Computed values

## Rb2PtH6 (Fm-3m), (1 1 0) face, 8.9 Å thick film
HSE06 results
theoretical minimum direct energy gap: 5.005 eV

## RuPS (P2_1/c), (0 0 1) face, 10.8 Å thick film
HSE06 results
theoretical minimum direct energy gap: 1.072 eV

## Cs2HOCl (P2_1/m), (0 1 0) face, 9.3 Å thick film
HISS results
theoretical minimum direct energy gap: 5.314 eV

## TaIrO4 (C2/m), (1 0 0) face, 17.8 Å thick film
r2SCAN+D3(BJ)-ATM results
theoretical minimum direct energy gap: 1.132 eV

## KNa2VO4 (I-42m), (1 0 0) face, 11.5 Å thick film
HSE03 results
theoretical minimum direct energy gap: 4.830 eV

## MgCd2S2Se (Imm2), (100) surface, 10.4 Å film
PBEsol+D3 results
theoretical minimum direct energy gap: 1.839 eV

## Cs2PtH4 (P4_2/mnm)
TPSS results
theoretical minimum direct energy gap: 3.634 eV

## Sr5SSe4 (I4/mmm), (1 0 0) face, 8.7 Å thick film
HISS results
theoretical minimum direct energy gap: 3.026 eV

## HfTi2GeO8 (Immm), (0 0 1) face, 9.8 Å thick film
HISS results
theoretical minimum direct energy gap: 3.860 eV

## CdZn3S3Se (Cm), (010) surface, 3.9 Å film
N12-SX results
theoretical minimum direct energy gap: 3.909 eV

## MgCd4S5 (I-4m2)
N12-SX results
theoretical minimum direct energy gap: 2.568 eV

## In3Ga2As4Sb (Cm), (010) surface, 4.2 Å film
HISS results
theoretical minimum direct energy gap: 2.425 eV

## In2GaNSb2 (P3m1), (11-20) surface, 8.2 Å film
r2SCAN results
theoretical minimum direct energy gap: 0.385 eV

## SiTe2 (P21/c)
PBEsol+D3(BJ) results
theoretical minimum direct energy gap: 1.257 eV

## Lu2Te3 (lutetium(III) telluride) (Fddd), (0 0 1) face, 12.6 Å thick film
HISS+SOC results
theoretical minimum direct energy gap: 1.812 eV

## NaSrBi, (10-10)-oriented film, approximately 7 Å thick, indexed in the ordered unit cell, with Ca on the outermost Sr sites
GW (G0W0 from r2SCAN) results
theoretical minimum direct energy gap: 1.181 eV

## Pd2S3 (Pmmn), sheet, 1 layer
vdW-DF-cx results
theoretical minimum direct energy gap: 0.602 eV

## Cd2HgS2Se (Cmc2_1), (1 0 0) face, 12.6 Å thick film
LDA results
theoretical minimum direct energy gap: 0.944 eV

## Sr2ZnGeN (P21/m), (010) surface, 3.8 Å film
r2SCAN+D3(BJ)-ATM results
theoretical minimum direct energy gap: 0.800 eV

## MgZn2S3 (Cmc2_1), (1 0 0) face, 11.6 Å thick film
HSE06 results
theoretical minimum direct energy gap: 4.014 eV

## Pd2Se3 (Cmcm), two-dimensional (2D) nanosheet, 2 monolayers
GW (G0W0 from r2SCAN) results
theoretical minimum direct energy gap: 1.168 eV

## BaCaZnAs2 (Cmc2_1), (1 1 0) face, 12.5 Å thick film
r2SCAN results
theoretical minimum direct energy gap: 1.219 eV

## Mg2CdZn2Se5 (R3m), (11-20) face, 4.1 Å thick film
PBEsol results
theoretical minimum direct energy gap: 2.287 eV

## GaAl2P2Sb (Cm), (010) surface, 4.0 Å film
HSE06 results
theoretical minimum direct energy gap: 2.600 eV